substitutional La on the Hf site with a paired O vacancy at the 180° domain boundary on the (010) plane in polar Pca2₁ Hf0.5Zr0.5O2 (wall retaining the tetragonal pattern and polar-layer alignment and moving with O kept inside its cation tetrahedron, layer-by-layer cation order along [001], q = +1, defect at reduced coordinates (0, 0, 0) and (-0.25, -0.25, 0.25) of the nonpolar parent structure, 3-fold oxygen site, 53 Å² of wall per defect) was studied in PBEsol on r²SCAN+rVV10 geometries (remark: not checked against measurements), where its barrier to domain-wall motion in the defect-free reference, same wall area equals 0.127 eV. Y in place of Hf paired with a vacancy of O at the 180° domain wall on (100) in polar orthorhombic (Pca21) HfO2 (with the tetragonal pattern kept and the polar layers in register, charge +1, defect at (0, 0, 0) and (0.25, -0.25, 0.25) of the non-polar parent's cell, 3-fold O site, one defect per 51 Å² of wall, wall moving with oxygen staying in its cation tetrahedron) was studied in HSE06 on r²SCAN+rVV10 geometries (remark: not checked against measurements; depends on the cell's width), where its barrier to domain-wall motion in the defect-free reference, same wall area equals 0.337 eV.